When a V_O[0] center (3-fold site) in IrO12Sc6 (No. 148) (38-atom cell) is calculated with DFT-PBEsol (remark: doubtful), the calculated max. energy gap near E_F is 1.571 eV.

We ran DFT-HSE06 on CoRh7W (No. 42) and found that its electronic density of states near the Fermi level (within about 0.4 eV) is 0.595 states/eV per atom, its spin polarization near E_F is 12.36 % and its maximum site-projected spin moment is 2.392 μ_B.

We ran PBEsol+DMFT on Cu2MnRb2Te4(110) (No. 12) (7.6 Å film) and found that its maximum dynamically screened moment of a d shell in the paramagnetic state is 3.641 μ_B and its largest instantaneous d-electron local moment is 3.786 μ_B.

When a V_Ti[0] center (site 3 of 4) in AlCu3Ti4 (No. 99) (32-atom cell, from the pure elements) is calculated with DFT-r2SCAN, the ΔE_f is 2.88 eV.

When a V_Zn[0] center in BaSr2Zn (No. 12) (32-atom cell) is calculated with r2SCAN+D3(BJ)-ATM, the electronic density of states near the Fermi level (within about 0.4 eV) is 1.002 states/eV per atom.

We ran DFT-r2SCAN on the (100) surface of Ca3Pt2Au (Cmmm) (9.8 Å film) and found that its ⟨d_NN⟩ is 2.948 angstrom, its vertical distance between the film's topmost and bottommost nuclei is 7.777 angstrom and its minimum atomic pair distance r_min is 2.896 angstrom.

We ran DFT (LDA) on ordered Ta0.6Nb0.4N (No. 187) (remark: doubtful: it includes the strain energy of another functional's geometry) and found that its ΔE_f is -1.80 eV per atom.

When FeZn(110) (No. 123) (5.4 Å film) is calculated with PBEsol+DMFT, the maximum dynamically screened moment of a d shell in the paramagnetic state is 2.303 μ_B and the largest instantaneous d-electron local moment is 2.541 μ_B.

We ran HSE06+D3 on Sn3Ge2S2Se8 (Cm) and found that its calculated electronic band gap is 1.01 eV.

When a Hg_Al center (site 4 of 5) in Al5As4InSb2 (No. 156) (1 in 20) is calculated with DFT-r2SCAN (remark: doubtful: the moment doesn't fit the electron count, so bands are partly filled on this k-mesh), the net spin magnetisation per cell is 0.556 μ_B and the maximum site-projected spin moment is 0.050 μ_B.

When AlAu4Mg2Sr(10-10) (No. 166) (5.2 Å film) is calculated with DFT-r2SCAN, the work function is 3.59 eV.

We ran DFT-PBEsol on CdZn4S2Te3 (R3m) and found that its Debye characteristic temperature from elastic data is 237.0 K.

We ran DFT-PBEsol on an In_Mn center in B2 MnPd (No. 221) (1 in 16) and found that its cell parameter a is 3.066 angstrom, its average of the 8 shortest interatomic distances from the doping site is 2.693 angstrom and its relative change in volume per atom is 1.536 %.

We ran DFT-HSE06 on BrHSTl2 (No. 11) and found that its calculated electronic band gap is 2.48 eV.

We ran rev-vdW-DF2 on an isolated sheet of Hf2S8TaZr (No. 12) (1 layer) and found that its calculated electronic band gap is 0.00 eV.

We ran DFT-r2SCAN on Cu substituting for Rh (site 1 of 2) in Rh3Co13 (P-6m2) (1 in 9) and found that its substitution energy is 0.56 eV.